The (112̄0) face of Al₃CuIr₂Ru₂ (R3̄m) (4.2 Å film) was studied in r²SCAN, where its mean distance to the closest neighbouring atom equals 2.453 angstrom, its slab thickness d between the centres of the outermost atoms equals 3.161 angstrom and its shortest interatomic contact equals 2.293 angstrom. Within r²SCAN, the (1 0 0) face of Y₄CSn₂ (I4/mmm) (4.7 Å film) is found to have a mean distance to the closest neighbouring atom of 2.600 angstrom, a slab thickness d between the centres of the outermost atoms of 3.153 angstrom and a shortest interatomic contact of 2.324 angstrom. The (110) surface of ScZrRuIr (F-43m) (11.4 Å film) was studied in r²SCAN, where its mean distance to the closest neighbouring atom equals 2.737 angstrom, its slab thickness d between the centres of the outermost atoms equals 9.407 angstrom and its shortest interatomic contact equals 2.637 angstrom. The (1 1 0) face of Ni₄Pt (I4/m) (8.0 Å film) was studied in r²SCAN, where its mean distance to the closest neighbouring atom equals 2.451 angstrom, its slab thickness d between the centres of the outermost atoms equals 6.990 angstrom and its shortest interatomic contact equals 2.405 angstrom. The (100) surface of MoAlSb (I4mm) (5.2 Å film) was studied in r²SCAN, where its mean distance to the closest neighbouring atom equals 2.597 angstrom, its slab thickness d between the centres of the outermost atoms equals 3.862 angstrom and its shortest interatomic contact equals 2.319 angstrom. The (0 1 0) face of Sc₃AsSe₂ (C2/m) (11.5 Å film) was studied in r²SCAN, where its mean distance to the closest neighbouring atom equals 2.677 angstrom, its slab thickness d between the centres of the outermost atoms equals 10.03 angstrom and its shortest interatomic contact equals 2.614 angstrom. The (100) surface of La2Ir2Pt2P3 (I-4m2) (4.1 Å film) was studied in r²SCAN, where its mean distance to the closest neighbouring atom equals 2.457 angstrom, its slab thickness d between the centres of the outermost atoms equals 3.280 angstrom and its shortest interatomic contact equals 2.304 angstrom. The (0 1 0) face of RhNb (P2₁/m) (13.6 Å film) was studied in r²SCAN, where its mean distance to the closest neighbouring atom equals 2.612 angstrom, its slab thickness d between the centres of the outermost atoms equals 11.41 angstrom and its shortest interatomic contact equals 2.610 angstrom. The (112̄0) face of ordered V₂In₀.₅Ga₀.₅C (P6̄m2) (4.4 Å film) was studied in r²SCAN, where its mean distance to the closest neighbouring atom equals 2.126 angstrom, its slab thickness d between the centres of the outermost atoms equals 3.231 angstrom and its shortest interatomic contact equals 1.910 angstrom. The (111) surface of La3Sb (Pm-3m) (8.5 Å film) was studied in r²SCAN, where its mean distance to the closest neighbouring atom equals 3.409 angstrom, its slab thickness d between the centres of the outermost atoms equals 5.741 angstrom and its shortest interatomic contact equals 3.335 angstrom. Within HSE06+D3, a sheet of GeAsSe (C2/m) (1 layer) is found to have a mean distance to the closest neighbouring atom of 2.397 angstrom, a vertical distance between the top and bottom atoms of 3.445 angstrom, a unit-cell parameter a of 3.839 angstrom and a cell length b of 6.889 angstrom. Within r²SCAN, the (0 1 0) face of GaNi₂La₂ (C2/c) (5.5 Å film) is found to have a mean distance to the closest neighbouring atom of 2.500 angstrom, a slab thickness d between the centres of the outermost atoms of 4.377 angstrom and a shortest interatomic contact of 2.311 angstrom. Within PBEsol, a (100)-oriented film of CdBa₂B₂O₆ (about 8 Å thick, with Sr for the outermost Ba) is found to have a mean distance to the closest neighbouring atom of 1.696 angstrom, a vertical distance between the top and bottom atoms of 7.962 angstrom and a substituent–host NN distance in the slab of 2.537 angstrom. Within r²SCAN, the (101̄0) face of Ga₂ZnRuSc₄ (R3̄m) (6.7 Å film) is found to have a mean distance to the closest neighbouring atom of 2.706 angstrom, a slab thickness d between the centres of the outermost atoms of 5.504 angstrom and a shortest interatomic contact of 2.502 angstrom. Within r²SCAN, the (1 1 0) face of PdMoTiHf (P4mm) (6.8 Å film) is found to have a mean distance to the closest neighbouring atom of 2.668 angstrom, a slab thickness d between the centres of the outermost atoms of 4.667 angstrom and a shortest interatomic contact of 2.596 angstrom. The (100) surface of Au2Zn2In (P4/mbm) (3.9 Å film) was studied in r²SCAN, where its mean distance to the closest neighbouring atom equals 2.726 angstrom, its slab thickness d between the centres of the outermost atoms equals 2.258 angstrom and its shortest interatomic contact equals 2.686 angstrom.